Simulation summary

| Compound | Space group | Functional | Remark | Result |
|---|---|---|---|---|
| BaSm2Se4 | Pnma | hybrid DFT (HSE06) | 4f levels left out | calculated least direct gap 2.07 eV; calculated band gap with spin-orbit coupling 1.98 eV |
| MnSn3 | P-1, #2 | DFT (r2SCAN) | - | density 7.05 g/cm³; energy above competing phases 127 meV/atom; cohesive energy 3.15 eV/atom; states at Fermi level 0.48 per eV per atom |
| W15IrB16 | C2, #5 | DFT (r2SCAN) | - | formation energy -0.32 eV/atom |
| Li2BaS2 | P-3m1, #164 | DFT (r2SCAN) | - | bulk modulus 40 GPa |